Simulation summary

formula, space group, method, remark, theoretical VBM–CBM gap [eV], measured
rhombohedral strontium platinum oxide Sr4PtO6, R-3c, G0W0 with spin-orbit coupling, -, 4.41, -
GaSi2As, I-42d, HSE06, -, 1.04, -
rhombohedral calcium titanium arsenide CaTiAs2, R-3m, r2SCAN, -, 0.00, -
tetragonal barium bismuth oxide Ba5Bi2O2, P4/mmm, HSE06, -, 0.71, -
rhombohedral GaSiTe, R-3m, r2SCAN+rVV10, -, 0.78, -
orthorhombic Ba5Sb2O2, Ima2, HSE06, -, 1.63, -
6H-Ba4Ta2O9, P63/m, r2SCANh, -, 5.43, -
tetragonal TmAgTe2, -, HSE06, 4f levels left out, 1.42, -
tetragonal magnesium mercury zinc selenide MgHgZn2Se4, I-42m, DD-RSH-CAM with spin-orbit coupling, -, 2.35, -
monoclinic potassium tungsten oxide K2WO4, C2/m, DD-RSH-CAM with spin-orbit coupling, -, 8.74, -
monoclinic scandium niobium oxide ScNb2O6, P21/c, r2SCAN+rVV10, -, 0.00, -
Tl3VS4, I-43m, DD-RSH-CAM with spin-orbit coupling, -, 2.91, "band gap 1.76 eV (cubic, photoconductivity)"
tetragonal silver zinc gallium selenide AgZn2GaSe4, I-42m, HSE06, -, 1.89, -
rhombohedral bismuth indium sulfide BiInS2, R-3m, HSE06, -, 0.00, -
monoclinic Rb2SiS3, C2/m, HSE06, -, 3.91, -
Mg3Hg2Se5, I-4m2, r2SCAN+rVV10, -, 0.98, -
C-type Y2O3, -, HSE06, -, 5.69, band gap 5.6 eV (approximate)
ecandrewsite (ZnTiO3), -, r2SCAN+U, -, 3.57, band gap 3.06 eV
zircon-type ScAsO4, I41/amd, G0W0 with spin-orbit coupling, -, 6.86, -
β-Bi2O3, -, HSE06, -, 2.86, "band gap 2.58 eV (β, indirect)"
monoclinic potassium iridium oxide K4IrO4, C2/m, HSE06, -, 2.40, -
Ti3Re2Pd, P4/mmm, r2SCAN, -, 0.00, -
orthorhombic AlSiCN, Pmn21, HSE06, -, 4.03, -
rhombohedral ScAsO3, R3m, HSE06, -, 5.69, -
rhombohedral ZnAl4As4Se, R3m, evGW0, -, 2.52, -
monoclinic InSbSe, Pm, DD-r2SCANH with spin-orbit coupling, -, 1.61, -
Ca3HgO4, Pmmn, HSE06, -, 1.80, -
ScZrRhSi2, C2/m, r2SCAN, -, 0.00, -
RbKCO3, C2/c, HSE06, -, 5.73, -
monoclinic rubidium indium telluride Rb2InTe2, P21/c, DD-RSH-CAM with spin-orbit coupling, -, 1.94, -
MgBe2Se3, Cc, TASK, -, 4.15, -
monoclinic zirconium nitride Zr4N5, C2/m, r2SCAN, -, 0.00, -